Computed values

CaZn2P2 (space group P-3m1) / r2SCAN / isochoric specific heat capacity (298 K): 0.491 J/g·K
ordered SrTe$_{0.8}$Se$_{0.2}$ (space group I4/mmm, #139) / r2SCAN+rVV10 / phonon cutoff frequency: 186 cm-1 / maximum ω$_{LO}$(Γ): 186 cm-1 / arithmetic mean of the phonon frequencies: 101 cm-1 / T$_D$ derived from the average phonon frequency: 194 K / maximum phonon gap: 0 cm-1 / ZPVE: 18.8 meV/atom
MgNi$_4$O$_8$ (space group R$\bar{3}$m, #166), 300 K / r2SCAN+U / median heat-carrier speed in the least thermally conductive direction: 2.6 km/s / median phonon lifetime (heat-carrying modes, minimum-κ direction): 32 ps
Ag$_2$ZnO$_4$ (space group I4$_1$/a, #88), electrons in the conduction band / r2SCAN with spin–orbit coupling (remark: The undoped crystal's own electrons and holes change the coefficient by 10 μV/K or more up to 10¹⁹ per cm³ at 900 K, and the second set's often at heavier doping and lower temperature too. Those values hang on the gap, and on giving electrons and holes the same relaxation time. r2SCAN usually makes a gap too narrow. HSE06 gives these bands a gap of 2.18 eV) / largest ratio of power factor to scattering time at room temperature: 24 ×10¹⁰ W/(m K² s) / largest ratio of power factor to scattering time at 600 K: 32 ×10¹⁰ W/(m K² s) / largest ratio of power factor to scattering time at 900 K: 33 ×10¹⁰ W/(m K² s)